According to PET-OMat-S (machine-learned potential), TaFePtPd (space group I-4m2) (+1% biaxial strain in the (001) plane) has an E(ε) − E(0) of 2.095 meV atom⁻¹ and an average in-plane stress (tensile positive) of 2.272 GPa. According to PBEsol, Hg2SiSe4 (space group I-4) has a Debye temperature (elastic) of 183.3 K. At the PBEsol level, Cs2GeF2Cl4 (space group I4/mmm) (+3% biaxial strain in the (001) plane, other dimensions held) shows an average high-frequency dielectric constant of 2.506, a polarization-averaged long-wavelength refractive index of 1.583 and a birefringence (n_e − n_o) of -0.063. At the PBEsol level, monoclinic Cd1 Ge1 Na2 Se2 Te2 (space group C2, monoclinic) (in the unit cell of Ag2CdGeTe2Se2) (remark: without LO-TO splitting) shows a highest Γ-point phonon frequency of 283 cm-1. At the HSE06 level, orthorhombic C1 N4 Si2 (space group Aea2, orthorhombic) (shear strain of +0.75% between the [001] and [100] directions) shows a theoretical E_g (direct) of 5.825 eV. At the PBEsol level, orthorhombic B2 Pt1 Rh1 (space group F222, orthorhombic) (remark: doubtful: it relaxed to a cell whose proportions differ from the given one's by over 8%) shows a DOS near E_F (about ±0.4 eV) of 0.471 states/eV per atom, a largest normal-mode wavenumber at the simulation cell's Brillouin-zone center of 793.5 cm-1 and an energy of mixing ΔE_mix (reference states: PtB and RhB, both in space group I4/mmm) of 6.860 meV atom⁻¹. According to HISS, cubic Mg2 O1 Sc6 (space group Fm-3m, cubic) (remark: without LO-TO splitting) has a highest Γ-point phonon frequency of 334 cm-1. According to HSE06, TaPd2Pt (space group P4/mmm) has a lowest zone-centre optic mode frequency (negative when imaginary) of 96.43 cm-1. At the BEEF-vdW level, orthorhombic Al1 As1 In4 P4 (space group Imm2, orthorhombic) (remark: doubtful: it includes the strain energy of another functional's geometry) shows a formation energy from the elements of -0.28 eV atom⁻¹. According to HSE06, tetragonal Al3 Pt2 (space group I4/mmm, tetragonal) has a theoretical bandgap energy of 0.00 eV. At the MACE-MPA-0 (machine-learned potential) level, rhombohedral O7 Sb2 Sc2 Sr1 (space group R32, rhombohedral) (remark: without LO-TO splitting) shows a highest Γ-point phonon frequency of 766 cm-1. At the N12 level, rhombohedral Ag2 Se2 Sr1 (space group R-3m, rhombohedral) shows a lowest zone-centre optic mode frequency (negative when imaginary) of 53.44 cm-1.